bare tetragonal SrTiO3(001), TiO2-ended, etch step *OH + *OH → *O + H2O(g) (H2O forming from OH and a neighbouring OH; once the site has reacted with 2 HBr), 1.21 nm² cell by rev-vdW-DF2//r²SCAN+rVV10 (remark: not checked against measurements; the initial surface may have a lower form) → activation energy E_a 0.81 eV, reverse barrier from the adsorbed products 0.13 eV
a shorted capacitor of wurtzite AlN (0001) between MoO2-ended SrMoO3(001) electrodes, 8 cation planes thick, cubic perovskite SrMoO3 strained to fit the film, single domain, at the interface that the polarization points away from by r²SCAN+rVV10 (remark: not checked against measurements; an electrode reconstructed; an interface reacted) → d(outermost film cations–first electrode plane) 2.65 Å, electrode rumpling (first atomic layer) 2.79 Å, areal charge density σ of the nearer electrode half from Bader analysis 1.36 e/nm², average Bader charge of the film's outermost N atoms -1.99 e, max. height of film N above the film's terminating cation layer 2.62 Å
aqueous-phase transformation of the distorted octahedral complex [NbOCl(OH)2(H2O)2] into the trigonal bipyramidal complex [NbOCl(OH)2(H2O)] (both singlets), liquid water as the balancing species by PBE0-D3(BJ)/SMD//B3LYP-D4 with no outer waters (remark: not checked against measurements) → standard Gibbs free energy change at 25 °C 13.2 kJ mol⁻¹
substitutional C on one Si site 0.4 Å below the Si-terminated ZrSi2(021) surface, axes c < a < b, C relaxes off the site by RPBE on rescaled rev-vdW-DF2 geometries (remark: the same calculation in rev-vdW-DF2 missed its lab check on pure metals; metastable, as the impurity lies lower away from the site) → ΔE_sub for C replacing Si, with μ(C) = E(CH4, gas) − 2 E(H2, gas) and μ(Si) = E(solid Si) per atom 3.45 eV, energy of segregation from the corresponding site 5.3 Å deep to this site (negative if favorable) -1.18 eV